Simulation summary

PET-OMat-S (machine-learned potential) gives Zr4RuSi4 in C2/m a VRH shear modulus G of 87.08 GPa, a Young's modulus (Voigt–Reuss–Hill average) of 219.2 GPa, a Poisson's ratio (Hill) of 0.258, a vL (polycrystal) of 6.577 km/s, a transverse elastic wave velocity in the polycrystal of 3.754 km/s and a ΘD (elastic) of 480.5 K.
MACE-MPA-0 (machine-learned potential) gives orthorhombic Ti₆Co₅Ir in Immm, No. 71 a VRH shear modulus G of 40.58 GPa, a Young's modulus (Voigt–Reuss–Hill average) of 112.9 GPa, a Poisson's ratio (Hill) of 0.391, a vL (polycrystal) of 5.367 km/s, a transverse elastic wave velocity in the polycrystal of 2.272 km/s and a ΘD (elastic) of 320.2 K.
r2SCAN+D3(BJ) gives rhombohedral Na₂PdBr₆ in R3̄, No. 148 a VRH shear modulus G of 9.25 GPa, a Young's modulus (Voigt–Reuss–Hill average) of 23.75 GPa, a C11 of 36.54 GPa, a C12 of 14.32 GPa and a C13 of 11.54 GPa.
MACE-MPA-0 (machine-learned potential) predicts that triclinic Hf₂Zr₂RuRh₃ in P1, No. 1 has a VRH shear modulus G of 32.30 GPa, a Young's modulus (Voigt–Reuss–Hill average) of 90.65 GPa, a Γ-point frequency of the computational cell's topmost phonon branch of 222.0 cm⁻¹, an energy measured from that of the Amm2 ordering with an unlike-pair fraction of 40% of 37.36 meV per atom, a Poisson's ratio (Hill) of 0.403 and a vL (polycrystal) of 4.261 km/s.
PET-OMat-S (machine-learned potential) gives tetragonal TaMnAl₂ in P4/mmm, No. 123 (on the lattice of VMnAl2) a VRH shear modulus G of 73.92 GPa, a Young's modulus (Voigt–Reuss–Hill average) of 194.3 GPa, a C11 of 391.4 GPa, a C12 of 29.86 GPa, a C13 of 161.6 GPa and a C33 of 164.6 GPa.
MACE-MPA-0 (machine-learned potential) predicts that MgLa3Ru in Pm-3m has a VRH shear modulus G of 22.28 GPa, a Young's modulus (Voigt–Reuss–Hill average) of 57.43 GPa, a C11 of 80.90 GPa, a C12 of 27.54 GPa, a C44 of 19.75 GPa and a Poisson's ratio (Hill) of 0.289.
PET-OMat-S (machine-learned potential) predicts that orthorhombic Nb₈Co₃Cu in C222, No. 21 has a VRH shear modulus G of 60.54 GPa, a Young's modulus (Voigt–Reuss–Hill average) of 164.2 GPa, a Poisson's ratio (Hill) of 0.356, a vL (polycrystal) of 5.604 km/s, a transverse elastic wave velocity in the polycrystal of 2.651 km/s and a ΘD (elastic) of 353.9 K.
SevenNet-0 (machine-learned potential) predicts that tetragonal SrCuIn₃ in I4mm, No. 107 has a VRH shear modulus G of 10.08 GPa, a Young's modulus (Voigt–Reuss–Hill average) of 27.93 GPa, a C11 of 55.81 GPa, a C12 of 31.27 GPa, a C13 of 35.95 GPa and a C33 of 48.85 GPa.
PET-OMat-S (machine-learned potential) predicts that cubic Cu₃IrCd₈ in Pm3̄m, No. 221 (on the lattice of Cu3IrIn8) has a VRH shear modulus G of 15.56 GPa, a Young's modulus (Voigt–Reuss–Hill average) of 42.83 GPa, a C11 of 79.06 GPa, a C12 of 46.97 GPa, a C44 of 15.25 GPa and a Poisson's ratio (Hill) of 0.376.
MACE-MPA-0 (machine-learned potential) gives triclinic Ir₄CuNi₃ in P1̄, No. 2 a VRH shear modulus G of 108.7 GPa, a Young's modulus (Voigt–Reuss–Hill average) of 287.5 GPa, a Γ-point frequency of the computational cell's topmost phonon branch of 233.6 cm⁻¹, an energy relative to the ordered Fmm2 structure of 1.375 meV per atom, a Poisson's ratio (Hill) of 0.323 and a vL (polycrystal) of 5.073 km/s.
PET-OMat-S (machine-learned potential) predicts that monoclinic Mn₁₆PbGe in C2/m, No. 12 has a VRH shear modulus G of 68.83 GPa, a Young's modulus (Voigt–Reuss–Hill average) of 182.5 GPa, a Poisson's ratio (Hill) of 0.326, a vL (polycrystal) of 5.393 km/s, a transverse elastic wave velocity in the polycrystal of 2.741 km/s and a ΘD (elastic) of 403.2 K.
MACE-MPA-0 (machine-learned potential) predicts that cubic Ca₂CoPO₆ in Fm3̄m, No. 225 has a VRH shear modulus G of 66.17 GPa, a Young's modulus (Voigt–Reuss–Hill average) of 172.6 GPa, a C11 of 194.1 GPa, a C12 of 123.7 GPa, a C44 of 100.9 GPa and a Poisson's ratio (Hill) of 0.304.
PBEsol predicts that orthorhombic In₃AlO₆ in Cmc2₁, No. 36 has a VRH shear modulus G of 59.26 GPa, a Young's modulus (Voigt–Reuss–Hill average) of 158.3 GPa, a Poisson's ratio (Hill) of 0.336, a vL (polycrystal) of 6.079 km/s and a transverse elastic wave velocity in the polycrystal of 3.023 km/s.
PET-OMAD-S (machine-learned potential) predicts that orthorhombic La₂AsSb in Imma, No. 74 has a VRH shear modulus G of 13.21 GPa, a Young's modulus (Voigt–Reuss–Hill average) of 37.05 GPa, a Γ-point frequency of the computational cell's topmost phonon branch of 144.5 cm⁻¹, an energy relative to the ordered R3̄m structure of 20.44 meV per atom, a Poisson's ratio (Hill) of 0.402 and a vL (polycrystal) of 3.595 km/s.
MACE-MPA-0 (machine-learned potential) predicts that orthorhombic Co₇Ag in Fmm2, No. 42 has a VRH shear modulus G of 71.07 GPa, a Young's modulus (Voigt–Reuss–Hill average) of 187.8 GPa, a Poisson's ratio (Hill) of 0.321, a vL (polycrystal) of 5.432 km/s, a transverse elastic wave velocity in the polycrystal of 2.788 km/s and a ΘD (elastic) of 408.2 K.
MEAM (force field) predicts that orthorhombic MnFeCo₃Ni₃ in Cmmm, No. 65 has a VRH shear modulus G of 81.74 GPa, a Young's modulus (Voigt–Reuss–Hill average) of 215.7 GPa, a Γ-point frequency of the computational cell's topmost phonon branch of 302.1 cm⁻¹, an energy relative to the ordered C2/m structure of -5.809 meV per atom, a Poisson's ratio (Hill) of 0.320 and a vL (polycrystal) of 6.004 km/s.
MACE-MPA-0 (machine-learned potential) gives tetragonal IrCoIn₂ in P4/mmm, No. 123 a VRH shear modulus G of 50.99 GPa, a Young's modulus (Voigt–Reuss–Hill average) of 137.0 GPa, a C11 of 172.3 GPa, a C12 of 127.4 GPa, a C13 of 131.1 GPa and a C33 of 195.6 GPa.
SevenNet-0 (machine-learned potential) predicts that orthorhombic HfIrCu in Cmcm, No. 63 has a VRH shear modulus G of 32.63 GPa, a Young's modulus (Voigt–Reuss–Hill average) of 91.65 GPa, a Poisson's ratio (Hill) of 0.404, a vL (polycrystal) of 3.698 km/s, a transverse elastic wave velocity in the polycrystal of 1.482 km/s and a ΘD (elastic) of 197.6 K.
MACE-MPA-0 (machine-learned potential) predicts that monoclinic NaLu₂NbO₆ in P2₁/c, No. 14 (remark: doubtful: the cell is unstable against strain in DFT) has a VRH shear modulus G of 52.26 GPa, a Young's modulus (Voigt–Reuss–Hill average) of 133.5 GPa, a Poisson's ratio (Hill) of 0.277, a vL (polycrystal) of 4.869 km/s, a transverse elastic wave velocity in the polycrystal of 2.703 km/s and a ΘD (elastic) of 380.8 K.
SevenNet-0 (machine-learned potential) predicts that Cd4Ag5 in I4/mmm has a VRH shear modulus G of 13.12 GPa, a Young's modulus (Voigt–Reuss–Hill average) of 37.13 GPa, a C11 of 90.34 GPa, a C12 of 63.52 GPa, a C13 of 64.87 GPa and a C33 of 88.35 GPa.
PET-OMat-S (machine-learned potential) predicts that rhombohedral HfTi₃CrC₅ in R3m, No. 160 has a VRH shear modulus G of 156.9 GPa, a Young's modulus (Voigt–Reuss–Hill average) of 388.5 GPa, a C11 of 452.9 GPa, a C12 of 142.6 GPa, a C13 of 149.5 GPa and a C33 of 434.9 GPa.
CHGNet 0.3.0 (machine-learned potential) gives rhombohedral CuMn₂IO₆ in R3, No. 146 a VRH shear modulus G of 16.89 GPa, a Young's modulus (Voigt–Reuss–Hill average) of 46.56 GPa, a C11 of 128.4 GPa, a C12 of 87.62 GPa, a C13 of 33.45 GPa and a C33 of 68.37 GPa.
r2SCAN gives hexagonal KNbSe₂ in P6₃/mmc, No. 194 a VRH shear modulus G of 40.88 GPa, a Young's modulus (Voigt–Reuss–Hill average) of 101.0 GPa, a C11 of 117.4 GPa, a C12 of 41.10 GPa and a C13 of 30.22 GPa.
MACE-MPA-0 (machine-learned potential) gives NaLuTe2 in P63/mmc a VRH shear modulus G of 14.04 GPa, a Young's modulus (Voigt–Reuss–Hill average) of 35.85 GPa, a C11 of 59.92 GPa, a C12 of 15.85 GPa, a C13 of 10.36 GPa and a C33 of 49.48 GPa.
PET-OMat-S (machine-learned potential) gives tetragonal Hf₂FeIn in P4/mmm, No. 123 a VRH shear modulus G of 34.43 GPa, a Young's modulus (Voigt–Reuss–Hill average) of 93.28 GPa, a C11 of 202.5 GPa, a C12 of 60.85 GPa, a C13 of 80.46 GPa and a C33 of 129.2 GPa.
PET-MAD-S 1.6 (machine-learned potential) predicts that GaAl4N5 in I4/m has a VRH shear modulus G of 191.1 GPa, a Young's modulus (Voigt–Reuss–Hill average) of 457.9 GPa, a C11 of 458.9 GPa, a C12 of 120.4 GPa, a C13 of 178.5 GPa and a C33 of 400.9 GPa.
PET-OMat-S (machine-learned potential) gives BaNbO3 in Pm-3m (at 12 GPa) a VRH shear modulus G of 98.58 GPa, a Young's modulus (Voigt–Reuss–Hill average) of 256.5 GPa, a C11 of 399.7 GPa, a C12 of 122.3 GPa, a C44 of 78.23 GPa and a Poisson's ratio (Hill) of 0.301.
SevenNet-l3i5 (machine-learned potential) gives monoclinic FePt₃Ni₈ in P2/m, No. 10 a VRH shear modulus G of 76.69 GPa, a Young's modulus (Voigt–Reuss–Hill average) of 204.5 GPa, a Poisson's ratio (Hill) of 0.333, a vL (polycrystal) of 4.918 km/s, a transverse elastic wave velocity in the polycrystal of 2.460 km/s and a ΘD (elastic) of 357.6 K.
SevenNet-l3i5 (machine-learned potential) predicts that RuSb4 in C2221 has a VRH shear modulus G of 19.10 GPa, a Young's modulus (Voigt–Reuss–Hill average) of 53.07 GPa, a Poisson's ratio (Hill) of 0.389, a vL (polycrystal) of 3.730 km/s, a transverse elastic wave velocity in the polycrystal of 1.589 km/s and a ΘD (elastic) of 180.9 K.
r2SCAN gives CdHg3STe3 in Amm2 (on the lattice of MgHg3STe3) a VRH shear modulus G of 12.28 GPa, a Young's modulus (Voigt–Reuss–Hill average) of 33.81 GPa, a Poisson's ratio (Hill) of 0.377, a vL (polycrystal) of 2.940 km/s, a transverse elastic wave velocity in the polycrystal of 1.307 km/s and a ΘD (elastic) of 137.5 K.
PET-OMat-S (machine-learned potential) gives CoIn2 in Fm-3m a VRH shear modulus G of 32.09 GPa, a Young's modulus (Voigt–Reuss–Hill average) of 85.01 GPa, a C11 of 130.9 GPa, a C12 of 55.85 GPa, a C44 of 28.91 GPa and a Poisson's ratio (Hill) of 0.325.
MACE-MPA-0 (machine-learned potential) predicts that orthorhombic Na₃ClI₂ in Imm2, No. 44 (remark: doubtful: it relaxed to a cell whose proportions differ from the given one's by over 8%) has a VRH shear modulus G of 2.15 GPa, a Young's modulus (Voigt–Reuss–Hill average) of 6.10 GPa, a Poisson's ratio (Hill) of 0.420, a vL (polycrystal) of 2.491 km/s, a transverse elastic wave velocity in the polycrystal of 0.924 km/s and a ΘD (elastic) of 91.78 K.